First-principles data

3R-NbSe$_{2}$ [No. 160], Mn in dilute solid solution | r2SCAN+rVV10 (remark: it replaces Nb) | ΔH$_{sol}$ at saturation: 0.68 eV | volume change of the host lattice: -3.6 Å³ per solute atom | solute magnetic moment: -3.0 μB